Simulation summary

According to PBEsol, CsKCd2SPo2 [Cm] has an average volume per atom of 35.9 Å^3/atom.